compound  system  functional  remark  infrared intensity (per cell, field normal to the surface) [km/mol]
α-cristobalite SiO2(101) with 4.9 single silanols per nm²  band of the Si-O stretch of OH bonded to Si (mixed with the motion of the slab's own bonds; bend of OH bonded to Si; 2 modes per cell) at the reacting site after the step O-H* + SiH2I2 → O-SiH2I* + HI, 1.6 nm² cell  r2SCAN+rVV10  not checked against measurements; the product may have lower forms  64
Si(110) slab with H atoms on the remaining surface sites  band of the Si-H stretch of SiH bonded to three Si (2 modes per cell) at the reacting site before the step SiH3Cl(g) → SiH3* + Cl* (at two bonded surface atoms (bare Si and bare Si)), lateral cell size 1.3 nm²  rev-vdW-DF2  not checked against measurements  18